{"compound": "NbW2Mo2", "space_group": "Fmmm", "system": "(010) surface, 9.0 Å film", "method": "DFT-PBEsol", "work function [eV]": 4.71}
{"compound": "TaSnSe₄", "space_group": "P-3m1, #164", "method": "DFT (LDA)", "density of states within about 0.4 eV of the Fermi level [states/eV per atom]": 0.325}